non-crystalline In–Ga–Zn oxide with [In]:[Ga]:[Zn] = 1:1:2, O atom (bonded to 2 In and 1 Ga; 3.67 Å from the defect) at interstitial H (charge -1; as a hydroxyl; nearest metals Zn at 2.4 Å, In at 2.6 Å, In at 2.7 Å, Ga at 2.9 Å and Zn at 2.9 Å) by HSE06 on r²SCAN geometries (remark: such values missed their lab check; a learned potential made the glass; it may ionize in a larger cell; metals trap two of the electrons, and in HSE06 such forms are almost never as stable as charge +1; includes a lasting rearrangement of the glass) → quadrupole coupling C_Q of ¹⁷O 3.85 MHz
reaction Ni(Cp)* → Ni(cyclo[CCHCHCHCH])* + H* on Al-terminated Ni2Al3(10-11) by harmonic transition-state theory on RPBE//rev-vdW-DF2 → log10 of the forward rate constant in s⁻¹ (200 °C) -3.8, log10 of the forward rate constant in s⁻¹ (300 °C) -1.0, log10 of the forward rate constant in s⁻¹ (400 °C) 1.0, log10 of the backward rate constant in s⁻¹ (300 °C, per site at unit coverages) 1.5
an N dangling bond (backed by three Ga) with added F near the interface of SiO2 on the polar faces of GaN, 1.1 Å into the GaN from interface 2, the N face, (000-1), of GaN against SiO2 by HSE (remark: one site in one model; a metastable level; a lower structure may be missing; the carrier is trapped on other atoms nearby; this method missed its lab check) → transition level above valence band of GaN (+1/0) 0.58 eV
clean m-HfO$_2$(001), Si atom (bonded to 3 H and Si) of intact adsorbed Si2H6, θ = 0.95 nm⁻² by PBEsol ΔSCF on r²SCAN+rVV10 geometries (remark: its lab check passed, but had no case like this; the surface is metastable, as it has a lower form; at best metastable, as a reacted form is lower; a bond of the surface opens) → core-level Si 2p3/2 binding energy (from the vacuum level of the adsorbate-free surface, calibrated to one measured line) 106.15 eV
a single Nb adatom on Cu(100) by transition-state theory on PBEsol with r²SCAN+rVV10's prefactor (remark: the same calculation in r2SCAN+rVV10 missed its lab check on barriers) → rate per path of hopping in the easiest direction (25 °C) 27 s⁻¹, rate per path of hopping in the easiest direction (100 °C) 4500 s⁻¹, rate per path of hopping in the easiest direction (250 °C) 1.5e+06 s⁻¹, rate per path of hopping in the easiest direction (400 °C) 3.8e+07 s⁻¹
clean InN(10$\bar{1}$0) surface, reaction N2H4(g) → N2H3* + H* (dissociative adsorption; N2H3 goes to the In atom and H to the N atom) at two top atoms that face each other across a trough (bare In and bare N), slab model with a 1.61 nm² lateral cell by rev-vdW-DF2//r²SCAN+rVV10 (remark: not checked against measurements) → adsorption energy before reaction (negative if bound) -1.74 eV, reaction energy (from the separated reactants to the product) -2.19 eV
amorphous In-Ga mixed oxide with a molar In-to-Ga ratio of 1:2, O atom (bonded to 2 In and 2 Ga; 3.83 Å from the defect) at an O vacancy (charge 0; the missing O was bonded to 3 In and 1 Ga; nearest metals Ga at 1.8 Å, In at 2.0 Å, In at 2.0 Å, In at 2.8 Å and In at 3.6 Å) by LAK on r²SCAN geometries (remark: such values missed their lab check; a learned potential made the glass) → quadrupole coupling C_Q of ¹⁷O 3.63 MHz
wurtzite AlN [P63mc], Be on Al's site, net spin 1 μB at charge 0 and 0 μB at charge -1 by DD-r²SCAN (remark: such values missed their lab check) → vertical emission energy if radiative (electron capture at charge 0) 3.72 eV, vertical photoionization energy (hole release from charge 0) 2.93 eV
hafnon (HfSiO$_4$), C–vacancy complex (C$_{O}$–v$_{O}$), in the most stable geometry along its diffusion pathway by r²SCAN (remark: a rival form or path lies close; not checked against measurements) → lowest principal value of the elastic dipole (positive if it expands the crystal) (charge -2, Fermi level at the valence band top) 6.0 eV, middle principal value of the elastic dipole (positive if it expands the crystal) (charge -2, Fermi level at the valence band top) 7.5 eV, highest principal value of the elastic dipole (positive if it expands the crystal) (charge -2, Fermi level at the valence band top) 9.5 eV
TiAl$_3$ [#139], (100) slab, D022 structure, 15.3 Å slab, relaxed in the 1×1 cell, cut between atomic planes 1.91 Å apart, with Ti and Al outermost on both sides, for the outermost Al atom by r²SCAN (remark: r2SCAN probably overstates the clean faces' magnetism) → outward displacement from the bulk site 0.03 Å, lateral displacement from the bulk site 0.02 Å, Bader charge -0.38 e, shortest Al-Al distance 2.704 Å
non-crystalline In–Ga–Zn oxide with [In]:[Ga]:[Zn] = 1:3:6, O atom (bonded to 1 In, 1 Ga and 2 Zn; 3.04 Å from the defect) at an O vacancy holding two H (charge 0; as two H on metals; the missing O was bonded to 1 Ga and 3 Zn; nearest metals Ga at 1.6 Å, Zn at 2.1 Å, Zn at 2.2 Å, Zn at 2.7 Å and Zn at 3.4 Å) by r²SCAN (remark: such values missed their lab check; a learned potential made the glass; the sign means little, as η is near 1) → quadrupole coupling C_Q of ¹⁷O 2.62 MHz, field-gradient asymmetry η 0.98
the aqueous cleavage of the Si-Cl bond of Si(SiH3)3-Cl (a cluster model of silicon after a halogen's etch) by HF2⁻, 2 further explicit waters, etchant at 1 mol/L, associative path by ωB97M-V/C-PCM//B3LYP-D4 (remark: this method missed its lab check; rough, as its top isn't a saddle) → Gibbs energy barrier at 25 °C (largest rise from the reactants or any minimum reached first) 18.7 kJ/mol, log10 of the Eyring rate per bond in s⁻¹ (25 °C, 1 mol/L of etchant) 9.5
reaction Rh(acac)(cod)* → Rh(acac)* + cod* on Rh(111) precovered with 1.3 acac per nm², 1.57 nm² cell, acac: acetylacetonate, cod: 1,5-cyclooctadiene by RPBE//rev-vdW-DF2 (remark: the reactant is unbound in this method, so this means little) → activation barrier from the adsorbed reactant 2.24 eV
an extra W atom in hydrogenated amorphous carbon (a-C:H) with 36% H, charge 0, mean over cells' lowest sites by DD-PBE0 on r²SCAN geometries (remark: not checked against measurements; the glass is a bond-switching model; the glass settled further in some cells; an electronic state is unsure) → solution energy (against a free W atom) -4.41 eV
the gas-phase ion-pair formation e⁻ + W(CO)4(py) → W(CO)3(py)⁻ + CO⁺ + e⁻, py: pyridine by PBE0-D3(BJ)//ωB97X-D3(BJ) (remark: not checked against measurements) → thermochemical threshold energy at 0 K 14.09 eV
alpha-Al$_2$O$_3$, Ca–Hf complex (Ca$_{Al}$–Hf$_{Al}$), +2 charge state, S = 1, near-C1 symmetry by PBEsol on HSE06 geometries → net spin on all the Al atoms -0.01 electrons, net spin on all the Ca atoms 0.03 electrons, net spin on all the Hf atoms 0.00 electrons, net spin on all the O atoms 1.98 electrons
cubic ZnS, B interstitial, Δμ$_i$ = 0 for all elements, relative to the elemental phases by r²SCAN with HSE06 band edges (remark: a lower state may be missing; not checked against measurements) → formation energy with Fermi level in mid gap 4.12 eV, most stable charge with Fermi level in mid gap 1 e
non-crystalline In–Ga–Zn oxide with [In]:[Ga]:[Zn] = 2:1:2, O atom (bonded to 2 Ga and 2 Zn; to 2 Ga and 1 Zn without the defect; 3.16 Å from the defect) at an O vacancy holding one H (charge -1; as H on metal; the missing O was bonded to 2 In and 2 Zn; nearest metals In at 2.0 Å, Zn at 2.0 Å, In at 2.1 Å, Zn at 2.3 Å and Ga at 3.4 Å) by HSE06 on r²SCAN geometries (remark: such values missed their lab check; a learned potential made the glass; it may ionize in a larger cell; metals trap two of the electrons, and in HSE06 such forms are almost never as stable as charge +1) → quadrupole coupling C_Q of ¹⁷O 3.75 MHz
tetragonal SrTiO$_3$(001), SrO-ended, hydroxylated and restructured, bearing OH bridged between two Sr as well as lattice OH, with 6.6 HF nm⁻² adsorbed, periodic surface cell, 1.21 nm² in area by RPBE//r²SCAN+rVV10 (remark: a rebuilt layer, which a real surface needn't reach) → shift of the vacuum level from the unmodified surface (against the potential deep in the slab) 1.32 eV
Mg/Al(110) (single adatom) by r²SCAN+rVV10 (remark: this method missed its lab check on metal adatoms) → adsorption energy from the free atom (negative if bound) -1.810 eV
the reaction 1.723 W(s) + HCOOH(g) → 0.04255 W17O47(s) + WC(s) + H2(g) by RPBE//rev-vdW-DF2 (remark: not checked against measurements) → electronic reaction energy -1.79 eV, reaction free energy with each gas at 1 bar (200 °C) -1.64 eV, reaction free energy with each gas at 1 bar (300 °C) -1.56 eV, reaction free energy with each gas at 1 bar (400 °C) -1.49 eV
clean IrO$_2$(110), recoil ejection of O from the surface, single recoil event of 5.914 eV, outermost O knocked outward at 0° to the surface normal, 2 O-Ir bonds to the substrate, 1.20 nm² supercell at 0 K by r²SCAN molecular dynamics → magnetic moment within the O's atomic spheres (at 6.71 fs) 0.48 μB, magnetic moment within the O's atomic spheres (at 15.31 fs) 0.95 μB, magnetic moment within the O's atomic spheres (at 27.45 fs) 1.23 μB, magnetic moment within the O's atomic spheres (at 41.66 fs) 1.39 μB, magnetic moment within the O's atomic spheres (at 65.66 fs) 1.49 μB
amorphous ZrO2 on amorphous Al2O3, O atom (bonded to 4 Zr at 2.18 to 2.44 Å; 4.6 Å from the defect's centre; 5.4 Å into the amorphous ZrO2 from the other interface) at an O vacancy (charge +1; spin moment 1 μB; 5.6 Å into the amorphous ZrO2 from the interface) in a stack by PBEsol ΔSCF on HSE06 geometries (remark: atoms' shifts narrowly missed their lab check; one small model of the interface; includes a wider rearrangement of the stack) → initial-state part of the O 1s shift (relative to the mean line inside the amorphous ZrO2 without the defect) 0.20 eV, final-state (screening) part of the O 1s shift (relative to the mean line inside the amorphous ZrO2 without the defect) -0.20 eV
P substituting for Si near the interface between Si$_4$O$_5$N$_2$ and Si(001), 1.0 angstroms inside the silicon from interface 1 by r²SCAN (remark: one site in one model; one charge is only metastable; the same calculation in HSE06 missed its lab check) → transition level above valence band of Si (+1/0) 0.84 eV, transition level above valence band of Si (+1/-1) 0.84 eV, transition level above valence band of Si (0/-1) 0.83 eV
Mo at the coincidence interface of Ru(0001) with N-terminated wurtzite AlN(000-1), substituting on the most compressed Ru site, one solute atom per 0.76 nm², matched at 4:3 surface cells, rotated by 30°, AlN strained by 0.5% and 0.5% by r²SCAN (remark: not checked against measurements; an idealized interface, with no sites tried inside the AlN) → segregation energy from a substitutional site in bulk Ru (negative if bound) -0.21 eV
the reaction Ti(N(CH3)2)3(Cp)* → Ti(CH3NCH2)(N(CH3)2)2(Cp)* + H* on Si/Ti-terminated C54-TiSi2(131) (axes a < b < c) by harmonic transition-state theory on optB88-vdW//rev-vdW-DF2 (remark: the same calculation in rev-vdW-DF2 missed its lab check on barriers; the barrier may be too low, as DFT didn't follow the whole path) → log10 of the reaction probability per collision from the gas (300 °C) 0.0
amorphous In-Zn oxide (In:Zn = 1:5), O atom (bonded to 1 In and 3 Zn; 3.43 Å from the defect) at an O vacancy with one H 2.2 Å away (charge -1; as H on metal; the missing O was bonded to 4 Zn; the metals nearest to the vacant site are Zn at 1.6 Å, Zn at 1.6 Å, Zn at 1.9 Å, Zn at 2.3 Å and Zn at 3.4 Å) by r²SCAN (remark: such values missed their lab check; a learned potential made the glass; it may ionize in a larger cell; metals trap two of the electrons, and in HSE06 such forms are almost never as stable as charge +1) → quadrupole coupling C_Q of ¹⁷O 1.68 MHz, field-gradient asymmetry η 0.74
non-crystalline In–Ga–Zn oxide with [In]:[Ga]:[Zn] = 3:1:1, O atom (bonded to 2 In and 1 Ga at 1.94 to 2.12 Å), pristine, quenched model 7 by HSE06 on r²SCAN geometries (remark: such values missed their lab check; a learned potential made the glass) → quadrupole coupling C_Q of ¹⁷O 4.16 MHz
F⁻-induced Si–Si bond scission in the silicon model cluster Si(SiH$_3$)F$_2$–SiH$_3$ in water, 1 further explicit water, etchant at 1 mol/L, associative path by LC-ωPBE-D3(BJ)/SMD//B3LYP-D4 (remark: this method missed its lab check; no saddle was found, so a constrained structure stands in for it; with so few waters the separated reactants lie too high, so the etchant seems too reactive) → Gibbs energy of the third transition state relative to the separated reactants (Si-O forms and H transfer, 25 °C) 34.9 kJ/mol
Ru(0001), with a full layer of H in fcc hollows, N atom (in C16H40N4Ta, which has no bond to the surface; bonded to H, 2 C and Ta) of reacted Ta(NtBu)(NEt2)3 (turned into C16H40N4Ta (with H from the slab, with no bond to the surface)), coverage 0.63 per nm² by PBEsol ΔSCF on r²SCAN+rVV10 geometries (remark: not checked against measurements; other products may be lower; the hole is probably overscreened in this small cell) → core-level N 1s binding-energy shift (relative to N bonded to 2 C and Ta in gaseous Ta(NtBu)(NEt2)3, after adding the adsorbate-free surface's work function) 2.81 eV
bare GaN(10-10), C atom (bonded to 3 H and C; C-C 1.52 Å) of intact adsorbed SiH3(NiPr2), coverage 1.01 per nm² by HSE06 ΔSCF on r²SCAN+rVV10 geometries (remark: not checked against measurements; at best metastable, as a reacted form is lower) → core-level C 1s binding-energy shift (relative to C bonded to 3 H and C in gaseous SiH3(NiPr2)) -0.29 eV
Mo at the Cu/TiN coincidence phase boundary with (111) planes facing each other and Ti-terminated TiN, one impurity atom per 0.66 nm², near-coincidence match of 4:3 surface cells, in-plane rotation 30°, misfit accommodated by straining TiN -2.4% and -2.4% by r²SCAN (remark: not checked against measurements; an idealized interface, with no sites tried inside the TiN; the conductor would break within itself first) → free-surface segregation energy from a substitutional site in bulk Cu (negative if bound) (solute on the Cu fracture surface) 0.03 eV